Q: What does r2SCAN+rVV10 give for KCmCl₄ (space group P1̄)?
A: The avg. Bader charge (K) is 0.87 e, the mean net Bader charge per curium atom is 2.07 e and the avg. Bader charge (Cl) is -0.73 e.